r2SCAN+rVV10 gives MoGeAs (P3212) a density of states within about 0.2 eV of the Fermi level of 0.656 states/eV per atom.